compound, symmetry, theory, bulk modulus [GPa]
ZrV3N4, Cmmm, MACE-MPA-0 (machine-learned potential), 241
Mg-Lu-Cu compound MgLuCu2, "Amm2, #38", MACE-MPA-0 (machine-learned potential), 62
HfTi2N2 (hafnium titanium nitride), "Immm, #71", DFT-HSE06, 217
Ta2Co3NiSi6 (tantalum cobalt nickel silicide), "R3m, #160", MACE-MPA-0 (machine-learned potential), 181